Simulation summary

Calculations on Mg2Ag5Au [Pbam] with r²SCAN yield a computed band gap in the presence of spin-orbit coupling of 0.00 eV.